First-principles data

crystal, system, theory, remark, result
"thermal ALD of Ir on Ir(111) from IrCl(CO)3, then CH3CH(CH3)OH", "doses: 10 Pa for 2 s then 100 Pa for 10 s, with 5 s purges", a mean-field microkinetic model on optB88-vdW//rev-vdW-DF2 (worse than guessing on published processes), "this model missed its lab check; the model has no sink for the precursor's carbon, so any that stays limits growth; near this end, may be a numerical spike", "ALD window lower temperature limit, 50–400 °C scan 150 °C"
Rh(C₂H₄)₂(acac)/purge/O₃/purge/H₂/purge cycle for thermal ALD of Rh on Rh(211), "doses: 10 Pa for 2 s then 100 Pa for 10 s then 100 Pa for 10 s, with 5 s purges, acac: acetylacetonate", a mean-field microkinetic model on r²SCAN+rVV10//rev-vdW-DF2 (worse than guessing on published processes), "this model missed its lab check; every site acts as a step edge in the model; the model has no sink for the precursor's carbon, so any that stays limits growth; saturation is unsure, as dense layers rebuild the surface; the slab's lower magnetic state isn't used; the window has gaps", "ALD window lower temperature limit, 50–400 °C scan 75 °C"
thermally activated ALD of Ru on ruthenium (0001) with a RuCl₄ half-cycle followed by the AlH₃(N(CH₃)₃) half-cycle, "doses: 10 Pa for 2 s then 100 Pa for 10 s, with 5 s purges", a mean-field microkinetic model on r²SCAN+rVV10//rev-vdW-DF2 (worse than guessing on published processes), "this model missed its lab check; the precursor may be bound too weakly, as this method favours another spin; saturation is unsure, as dense layers rebuild the surface", "ALD window lower temperature limit, 50–400 °C scan 125 °C; top of the ALD temperature window over a 50 to 400 °C sweep 125 °C"
"Mo growth on Mo(110) by thermal ALD, half-cycle A: MoOCl₃, half-cycle B: B₂H₆", "doses: 10 Pa for 2 s then 100 Pa for 10 s, with 5 s purges", a mean-field microkinetic model on RPBE//rev-vdW-DF2 (worse than guessing on published processes), this model missed its lab check, "ALD window lower temperature limit, 50–400 °C scan 175 °C; top of the ALD temperature window over a 50 to 400 °C sweep 400 °C"